First-principles data

the reaction NiI* → Ni* + I* on Ni(111)
functional: rev-vdW-DF2
length of the breaking Ni-I bond in the transition state: 3.19 Å
imaginary frequency of the transition state (magnitude, rigid slab): 43 cm^-1
Bader charge on the adsorbate in the transition state (net): -0.08 e
zero-point energy contribution to the forward activation barrier: -0.01 eV

reaction NiI* → Ni* + I* on the Ni/Si-terminated NiSi(111) surface
functional: rev-vdW-DF2
length of the breaking Ni-I bond in the transition state: 3.10 Å
imaginary frequency of the transition state (magnitude, rigid slab): 49 cm^-1
Bader charge on the adsorbate in the transition state (net): -0.50 e
zero-point energy contribution to the forward activation barrier: -0.01 eV